Computed values

| Crystal | Space group | System | Functional | Zr Bader charge q (ground state) [e] | Bader charge difference Δq of Zr (defective minus pristine crystal) [e] |
|---|---|---|---|---|---|
| monoclinic ZrO2 | P21/c | F on O's site next to Ga on Zr's site, charge -2, on the O site with 3 Zr at 2.05 to 2.16 Å, atom: Zr with 6 O at 2.05 to 2.25 Å and 1 F at 2.21 Å, 2.2 Å from the defect | r2SCAN | 2.67 | 0.00 |